Calculated properties

| Compound | Space group | System | Theory | Remark | Result |
|---|---|---|---|---|---|
| Zr2Co2Au | No. 127 | neutral Co_Zr, 30-atom cell | r²SCAN | doubtful: the cells may be in different spin or electronic states, so their differences needn't come from the stated change | average DOS within approximately ±0.4 eV of the Fermi level 0.653 states/eV per atom; total spin magnetic moment of the cell 10.61 μB |
| NbMo2Al8 | - | thin film exposing the (100) face, about 14 Å thick (on the ordered crystal's own axes), with Cu for the outermost Al | r²SCAN | - | average DOS within approximately ±0.2 eV of the Fermi level 0.394 states/eV per atom |
| Cs2CuAgO2 | No. 69 | - | r²SCAN | - | formation energy from the elements -1.0 eV per atom |
| Al2SiS | I-42d | - | LDA | doubtful: it includes the strain energy of another functional's geometry | formation energy from the elements -0.4 eV per atom |
| MgMnPd6 | No. 107 | - | AM05 | doubtful: it includes the strain energy of another functional's geometry | formation energy from the elements -0.3 eV per atom |
| CrMnPd6 | No. 123 | Fe_Cr, 1 in 4 | N12 | - | average DOS within approximately ±0.4 eV of the Fermi level 1.151 states/eV per atom; degree of spin polarisation around E_F 23.10 %; total spin magnetic moment of the cell 30.37 μB; max. atomic spin moment m_s 3.815 μB |
| CuZn2P2O8 | No. 2 | - | GGA-PBEsol | - | formation energy from the elements -1.8 eV per atom |
| Ti6Rh7Al16 | No. 225 | Au_Rh (site 1 of 2), 1 in 7 | HSEsol | - | average DOS within approximately ±0.4 eV of the Fermi level 0.279 states/eV per atom |
| Ti4CrN5 | R-3m | neutral Cr vacancy, 40-atom cell | GGA-PBEsol | - | mean radial displacement of the defect's first coordination shell (positive outward) 0.066 Å; maximum host-atom displacement Δr_max 0.087 Å |
| CrRh3 | P-6m2 | (11-20) surface, 6.6 Å film | r²SCAN | doubtful | average DOS within approximately ±0.2 eV of the Fermi level 1.264 states/eV per atom; degree of spin polarisation around E_F 39.44 %; max. atomic spin moment m_s 3.714 μB |
| HfZrI2Br2Cl2 | C2 | - | r²SCAN+D3(BJ) | - | avg. distance from I to its 2 NNs 2.886 Å; avg. distance from Br to its 2 NNs 2.675 Å |
| YHf5N6(010) surface | No. 12 | 9.6 Å film | HSEsol | - | calculated band-gap energy 0.0 eV |
| RbMg4Sb3 | No. 166 | - | HSE | - | calculated largest E_g near the Fermi energy 1.171 eV; calculated occupied-unoccupied gap 1.171 eV |
| WMo2Se4Te2 | - | S substituting for Se (site 2 of 4) in a sheet, 1 in 12 | r²SCAN | - | calculated largest E_g near the Fermi energy 1.402 eV; calculated occupied-unoccupied gap 1.402 eV |
| CaRuSn | - | (100) film, about 9 Å thick (on the ordered crystal's own axes), with Y for the outermost Ca | GGA-PBEsol | - | average DOS within approximately ±0.2 eV of the Fermi level 0.717 states/eV per atom |
| Hf5Zn | Cmmm | Zr substituting for Hf (site 1 of 3), 1 in 30 | PET-OMAD-S (machine-learned potential) | - | ΔE_sub -0.1 eV |